{"formula": "tetragonal Ta₄N₃", "sg": "#139", "case": "C bound to the N vacancy, energetically most favorable N site, C adjacent to 6 Ta", "xc": "r²SCAN", "shortest C-Ta distance [Å]": 2.15, "distance of C from the nearest ideal N site (a vacated one) [Å]": 0.00}